Calculated properties

Ca2NiIr3Si4 (P-4m2) was studied in DFT-r2SCAN, where its absorption of a small sphere in water (400 to 700 nm) equals 23 μm²/μm³ and its absorption of a small sphere in water (700 to 1350 nm) equals 4.3 μm²/μm³.

Rh2LaAsP (No. 129) was studied in DFT-r2SCAN, where its absorption of a small sphere in water (400 to 700 nm) equals 17 μm²/μm³ and its absorption of a small sphere in water (700 to 1350 nm) equals 7.0 μm²/μm³.

CaSbSe2F (No. 129) was studied in r2SCAN+rVV10, where its absorption of a small sphere in water (400 to 700 nm) equals 24 μm²/μm³ and its absorption of a small sphere in water (700 to 1350 nm) equals 2.1 μm²/μm³.

Within DFT-r2SCAN, Zn3Au2Ca2 (No. 12) is found to have an absorption of a small sphere in water (400 to 700 nm) of 23 μm²/μm³ and an absorption of a small sphere in water (700 to 1350 nm) of 3.7 μm²/μm³.